First-principles data

Crystal; Space group; Theory; Result
YAg2Ge2; I4/mmm; r²SCAN; "plasma energy 4.37 eV; root-mean-square Fermi velocity 8.61 ×10⁵ m/s; ρ0 × λ 22.8 ×10⁻¹⁶ Ω m²; lowest free-carrier plasma energy 3.97 eV; Drude plasma energy (maximum over directions) 4.55 eV; resistivity scaling figure of merit ρλ for the best axis 22.1 ×10⁻¹⁶ Ω m²"
ordered Ba0.2Ca0.8Se; C2/m; r²SCAN+rVV10; "principal EFG component Vzz at the Ba site 3.87 ×10²¹ V/m²; (Vxx − Vyy)/Vzz at the Ba site 0.43; Ba quadrupolar coupling magnitude 22.1 MHz; highest nuclear quadrupole resonance frequency of barium 11.4 MHz"